{"formula": "monoclinic KBr2F8", "sg": "C2/m", "xc": "HSE06 hybrid DFT", "theoretical band gap [eV]": 1.3}
{"formula": "monoclinic AsSe2", "sg": "C2/m", "xc": "HSE06 hybrid DFT", "theoretical band gap [eV]": 1.1}
{"formula": "Ra2SrTeO6", "sg": "Fm-3m", "xc": "HSE06 hybrid DFT", "theoretical band gap [eV]": 5.0}
{"formula": "cubic SrAmHfTiO6", "sg": "F-43m", "xc": "HSE06 hybrid DFT", "theoretical band gap [eV]": 0.8}
{"formula": "ScIrBi", "sg": "F-43m", "xc": "r2SCAN meta-GGA", "theoretical band gap [eV]": 0.0}
{"formula": "rhombohedral BiFe(BO3)2", "sg": "R-3", "xc": "HSE06 hybrid DFT", "theoretical band gap [eV]": 3.2}
{"formula": "tetragonal RbInSnCl4", "sg": "I4mm", "xc": "HSE06 hybrid DFT", "theoretical band gap [eV]": 2.1}
{"formula": "monoclinic CsBiP2S6", "sg": "P21", "xc": "HSE06 hybrid DFT", "theoretical band gap [eV]": 3.2}
{"formula": "tetragonal KTl2Cu2Br7", "sg": "I4/mmm", "xc": "HSE06 hybrid DFT", "theoretical band gap [eV]": 0.0}
{"formula": "trigonal Bi4As2Se3", "sg": "P-3m1", "xc": "HSE06 hybrid DFT", "theoretical band gap [eV]": 0.6}
{"formula": "hexagonal CsCmO2", "sg": "P63/mmc", "xc": "HSE06 hybrid DFT", "theoretical band gap [eV]": 3.4}
{"formula": "trigonal Y2MgPd3", "sg": "P-3m1", "xc": "r2SCAN meta-GGA", "theoretical band gap [eV]": 0.0}